Crystal & Case & Functional & Remark & Trap level E$_t$(0/-2) referenced to E$_V$ of orthorhombic Hf$_{0.5}$Zr$_{0.5}$O$_2$ [eV] \\
\hline
O vacancy with 2 La in place of Hf and Zr beside it near the interface of orthorhombic Hf0.5Zr0.5O2(100) on amorphous SiO2 & at a depth of 0.3 Å in orthorhombic Hf$_{0.5}$Zr$_{0.5}$O$_2$, measured from interface 1 & HISS & one site in one model; the same calculation in HSE06 missed its lab check & 5.63 \\